r2SCAN+U and HSE06 run on CaLaMnNbO6 (Pc) finished: largest longitudinal e = 0.52 C/m², largest longitudinal d = 4.0 pC/N, largest shear d = 5.9 pC/N, size of hydrostatic d = 1.2 pC/N, largest longitudinal g = 12.4 mV m/N, largest thickness coupling k2 = 0.4 %
HSE06+SOC run on monoclinic AsSeS (C2/m) finished: undoped Seebeck coefficient with scattering by density of states (600 K) = -558 μV/K, undoped Seebeck coefficient with scattering by density of states (900 K) = -392 μV/K
HSE06+SOC run on W7MoSe16 (P-6m2), electrons finished: Seebeck coefficient at 300 K (doping 1e+18 per cm³) = -565 μV/K, Seebeck coefficient at 300 K (doping 1e+19 per cm³) = -368 μV/K, Seebeck coefficient at 300 K (doping 1e+20 per cm³) = -183 μV/K, Seebeck coefficient at 300 K (doping 1e+21 per cm³) = -58 μV/K
HSE06+SOC run on Mg2HgSe3 (Cc), holes finished: Seebeck coefficient at 900 K (doping 1e+18 per cm³) = 720 μV/K, Seebeck coefficient at 900 K (doping 1e+19 per cm³) = 522 μV/K, Seebeck coefficient at 900 K (doping 1e+20 per cm³) = 326 μV/K, Seebeck coefficient at 900 K (doping 1e+21 per cm³) = 143 μV/K
r2SCAN+U run on orthorhombic Cs2MnO4 (Pnma) finished: rms displacement along one axis at 298 K (Cs) = 0.147 Å, rms displacement along one axis at 298 K (Mn) = 0.121 Å, rms displacement along one axis at 298 K (O) = 0.166 Å
r2SCAN+U run on α-Ni2P2O7 finished: rms displacement at 298 K (O, a) = 0.084 Å, rms displacement at 298 K (O, b) = 0.081 Å, rms displacement at 298 K (O, c) = 0.089 Å
DFT (r2SCAN) run on orthorhombic YAlTiO5 (Pbam), temperature: 300 K finished: median free path (heat carriers) = 40 nm, median speed (heat carriers) = 4.1 km/s, median lifetime (heat carriers) = 8.4 ps
r2SCAN+U run on orthorhombic FePdPt2O6 (Cmmm) (remark: without LO-TO splitting) finished: highest zone-center phonon frequency = 720 cm⁻¹